| formula | space group | case | method | remark | result |
|---|---|---|---|---|---|
| ZnO | - | V_{O}, ground-state configuration in each charge state | HSE06 | not checked against measurements | Ω_rel for q = +2 with EF at the valence-band maximum 14.6 Å3; defect relaxation volume in charge state +2 at EF = E_CBM 19.8 Å3; strain derivative of the defect formation energy, dE_f/dε, for biaxial tension in the (001) plane, q = +2, EF at the VBM -181 meV/%; formation energy change per unit tensile strain under [100] uniaxial stress, q = +2, EF at the valence band maximum -51 meV/% |
| theta-CuAl2 | No. 140 | Zr_{Al} | RPBE | not checked against measurements | relaxation volume 6.5 Å3; slope of the defect formation energy versus biaxial strain in the (001) plane (tensile positive) 29 meV/%; strain derivative of the defect formation energy under uniaxial tension along [100] 9 meV/% |